## the reaction SiH3Cl* → SiH2Cl* + H* on Ni/Si-terminated NiSi(111) precovered with 8.6 CO per nm², 1.16 nm² cell
rev-vdW-DF2 results
remark: the surface itself rearranges
Si-H distance in the transition state (breaking bond): 1.85 Å
magnitude of the transition state's imaginary frequency (rigid slab): 117 cm-1
net Bader charge on the adsorbate in the transition state: -0.33 e
zero-point correction to the forward barrier: -0.07 eV

## surface reaction Si$_{2}$H$_{6}$* + Cl* ⟶ SiH$_{3}$SiH$_{2}$* + HCl* over Si-terminated Mo$_{3}$Si(110) with 8.9 nm⁻² of preadsorbed Cl, cell cross-section 1.35 nm^2
rev-vdW-DF2 results
remark: the barrier may be too high, as the path starts above the reactants' lowest state; the surface itself rearranges; the layer rearranges into a higher form than its reference, and a lower one may exist
Si-H distance in the transition state (breaking bond): 1.94 Å
H-Cl distance in the transition state (forming bond): 1.51 Å
magnitude of the transition state's imaginary frequency (rigid slab): 413 cm-1
net Bader charge on the adsorbate in the transition state: -0.09 e
zero-point correction to the forward barrier: -0.09 eV